Computed values

NaTl2MnCl6 (space group I4/m), sodium-site lead (PbNa), 1 in every 5 substituted by r2SCAN -> a-axis length 7.006 Å, cell parameter along the c axis 10.76 Å, doped-site bond distance d_avg, averaged over the 6 nearest neighbours 2.798 Å, relative change in mean atomic volume 2.410 %
P4N6O (space group Pnnm), nitrogen-site arsenic (AsN) (3-fold site), 1 in every 24 substituted by HSE06 -> a-axis length 6.117 Å, unit-cell parameter b 6.946 Å, cell parameter along the c axis 6.884 Å, doped-site bond distance d_avg, averaged over the 3 nearest neighbours 2.246 Å, relative change in mean atomic volume 2.052 %
monoclinic AgCNS, sulfur-site bismuth (BiS), 1 in every 8 substituted by PBEsol -> a-axis length 8.972 Å, unit-cell parameter b 8.205 Å, cell parameter along the c axis 7.872 Å, mean distance between the dopant and the closest atom 2.230 Å, relative change in mean atomic volume 3.712 %
Sr2IrNi (space group R3m) by r2SCAN -> a-axis length 4.179 Å, cell parameter along the c axis 24.36 Å
YSc3Cu4 (space group P4/mmm), scandium-site titanium (TiSc) (site 1 of 3), 1 in every 12 substituted by r2SCAN -> a-axis length 4.636 Å, cell parameter along the c axis 6.602 Å, doped-site bond distance d_avg, averaged over the 8 nearest neighbours 2.650 Å, relative change in mean atomic volume -0.931 %
Cs2SbOF5 (space group I4mm) by HSE06 -> a-axis length 6.409 Å, cell parameter along the c axis 10.03 Å
Sr2CaNbO6 (space group P21/c) by r2SCAN -> a-axis length 5.805 Å, unit-cell parameter b 5.968 Å, cell parameter along the c axis 10.09 Å
ZrTa5Al2C4 (space group P-3m1), tantalum-site hafnium (HfTa) (site 3 of 3), 1 in every 20 substituted by r2SCAN -> a-axis length 3.135 Å, cell parameter along the c axis 19.20 Å, doped-site bond distance d_avg, averaged over the 6 nearest neighbours 2.265 Å, relative change in mean atomic volume 0.493 %